Compound & Space group & System & Theory & Remark & Result & measured \\
\hline
monoclinic NbPtS$_{4}$ & No. 10 & - & GGA-PBE & doubtful: it includes the strain energy of another functional's geometry & enthalpy of formation -0.56 eV atom⁻¹ & - \\
trigonal Ag$_{2}$Mn$_{3}$VO$_{8}$ & No. 159 & - & PBE+U & - & cell volume per atom 12.1 Å^3/atom & - \\
rhombohedral Ni$_{3}$Sn & No. 166 & - & GGA-PBE & - & enthalpy of formation 0.34 eV atom⁻¹ & Ni3Sn (P63/mmc): formation enthalpy -97.3 kJ/mol (298 K) \\
trigonal PdIn & No. 156 & - & GGA-PBEsol & - & theoretical density 9.782 g/cm^3; mean nearest-neighbor separation 2.688 Å; lattice parameter a 3.178 Å; lattice constant c 8.588 Å; average distance from the Pd site to its 12 nearest neighbors 2.951 Å & - \\
tetragonal RbAsTe$_{2}$ & No. 127 & - & PET-MAD-S 1.6 (machine-learned potential) & - & lowest zone-center optical phonon frequency (negative if imaginary) -121.9 1/cm & - \\
trigonal Al$_{4}$Te$_{2}$SeS & No. 156 & at 8 GPa & GW (G0W0 from PBEsol) & - & calculated smallest valence-to-conduction band gap at the same k-point 2.156 eV & - \\
rhombohedral Li$_{3}$Os$_{3}$PdO$_{8}$ & No. 166 & - & r²SCAN & - & theoretical density 8.858 g/cm^3; mean nearest-neighbor separation 2.091 Å; lattice parameter a 6.091 Å; lattice constant c 14.46 Å; average distance from the Os site to its 6 nearest neighbors 2.083 Å & - \\
gray antimony (Sb) & - & +2.25% biaxial strain in the (11-20) plane & GGA-PBE & doubtful: the k-mesh, or the interpolation on it, may be too coarse & DOS near E$_{F}$ (about ±0.2 eV) 0.079 states/eV per atom & - \\
trigonal Au$_{2}$Ga$_{2}$SSe$_{3}$ & No. 156 & - & optB88-vdW & doubtful: it includes the strain energy of another functional's geometry & enthalpy of formation -0.13 eV atom⁻¹ & - \\
TlGaTe$_{2}$ & - & 2D sheet, +0.75% uniaxial strain in its plane, at right angles to a shortest lattice vector & GGA-PBE & doubtful & E$_{vac}$ − E$_{VBM}$ 4.68 eV & - \\
Si5Ge3 & P-43m & -2.25% uniaxial strain along [110], other dimensions held & GGA-PBEsol & without LO-TO splitting & maximum zone-center phonon frequency (no LO-TO splitting) 482 1/cm & - \\
rhombohedral AgMn$_{4}$O$_{8}$ & No. 166 & +1.6% uniaxial strain along [11-20] & GGA-PBEsol & - & lattice parameter a 5.667 Å; lattice constant c 16.93 Å; theoretical density 4.772 g/cm^3; mean nearest-neighbor separation 1.947 Å; minimum distance from Ag to its nearest neighbors 2.444 Å; longest center-to-vertex distance in the Ag coordination polyhedron 2.461 Å & - \\